Q: What does G0W0@ωB97X-D3(BJ)//ωB97X-D3(BJ) give for gaseous Se(CF3)2 (name: bis(trifluoromethyl)selenium) (remark: not checked against measurements)?
A: The EB of occupied level 9 (numbered from the HOMO, degenerate levels grouped) is 20.2 eV, the EB of occupied level 10 (numbered from the HOMO, degenerate levels grouped) is 20.9 eV, the EB of occupied level 11 (numbered from the HOMO, degenerate levels grouped) is 23.0 eV, the EB of occupied level 12 (numbered from the HOMO, degenerate levels grouped) is 24.1 eV, the EB of occupied level 13 (numbered from the HOMO, degenerate levels grouped) is 25.8 eV and the EB of occupied level 14 (numbered from the HOMO, degenerate levels grouped) is 38.9 eV.